Calculated properties

r²SCAN gives neutral Rhᵢ in Cl₆LiNa₂Rh (space group R3, rhombohedral) (30-atom cell, from the pure elements) a defect formation energy of 2.1 eV.

vdW-DF-cx predicts that a (100) film of BaAl2S4 (about 8 Å thick (on the ordered crystal's own axes)) has an electron affinity of 2.9 eV.

r²SCAN gives Hf_Zn in chalcopyrite zinc silicon arsenide (10% Hf) a lattice constant a of 5.641 Å, a lattice constant c of 10.96 Å, a mean distance from the doped site to its 4 nearest neighbours of 2.577 Å and a change in volume per atom of 1.527 %.

r²SCAN gives In3AlN3P (space group Cm) a shortest distance between two atoms of 1.888 Å.